Calculated properties

[HSE06 at r2SCAN's lattice] zincblende boron nitride, C–Be complex (C_N–Be_B), defect charge -1, point group C3v: ⟨d(C–B)⟩ over 3 B neighbors of the defect C = 1.546 angstrom, ⟨d(Be–N)⟩ over 3 N neighbors of the defect Be = 1.625 angstrom